[rev-vdW-DF2] α-cristobalite SiO2(101) surface with 4.9 single silanol groups per nm², band of the symmetric N-C stretch of CH3 bonded to N (3 modes per cell) at the reacting site after the step La-O-H* + Hf(NMe2)4 → La-O-Hf(NMe2)3* + HNMe2 (earlier: LaCp3 binds at O-H and loses Cp as CpH, then H2O replaces the grafted group's Cp with OH, releasing CpH (twice)), 1.6 nm² per periodic cell (remark: other bonds also changed, which the equation doesn't show; the product may have lower forms): average bond length for the stretching mode = 1.458 angstrom